Calculated properties

When SiHBr* on tetragonal MoSi2(110) (Mo/Si termination) is calculated with rev-vdW-DF2 (remark: some starts fell apart, so it may be short-lived), the minimum Si-Si bond length between adsorbate and surface is 2.27 Å, the shortest Si–Mo bond length between adsorbate and surface is 2.61 Å, the shortest H–Mo bond length between adsorbate and surface is 1.84 Å, the Si-H bond length of the adsorbed species is 1.79 Å and the Si-Br bond length of the adsorbed species is 2.24 Å.
We ran HSE06 ΔSCF on r2SCAN+rVV10 geometries on a surface Hf atom (bonded to 6 O, and to F of the adsorbate; 1.6 Å below the adsorbate-free surface's top heavy atom; one of 2 alike) beside intact adsorbed WF6 on (-111)-oriented monoclinic HfO2 after surface hydroxylation (2.3 × 10¹⁴ terminal and 2.3 × 10¹⁴ bridging OH groups/cm²) (coverage 0.76 per nm²) (remark: its lab check passed, but had no case like this; its calibration, in a metal, may not carry over; less sure for a transition metal in a compound) and found that its Hf 4f7/2 binding energy (referenced to the vacuum level of the adsorbate-free surface, calibrated to one measured line) is 21.64 eV.
When anatase TiO2 with 1 Ca for Ti and 1 O vacancy in 8 formula units (lowest arrangement found, stress-free, space group Cm, the ideal anatase cell's axes a ≤ b, single domain at 0 K and fixed strain) is calculated with GGA-PBEsol (remark: the same calculation in r2SCAN+rVV10 missed its lab check; the anatase cell is probably only metastable; the cell is polar, so this may be a frozen ferroelectric's response), the smallest principal value of the zero-frequency dielectric tensor is 21.4, the intermediate principal static dielectric constant is 36.4 and the largest principal static dielectric constant is 78.6.
When isopropoxodimethylaluminium adsorbed on a full inhibitor layer of bis(dimethylamino)dimethylsilane (bound by SiMe2(NMe2)2 + H* → SiC4H12N* + C2H7N; 2.1 per nm²), less one molecule per cell, on amorphous SiO2 with 4.1 OH per nm² (1.45 nm² cell) is calculated with HSE06-D3(BJ)//r2SCAN+rVV10 (remark: not checked against measurements; one patch of a glass that a learned potential made; the reference layer relaxed to a lower form; the slab has a lower form), the E_ads of the molecule (negative = bound) is -1.60 eV.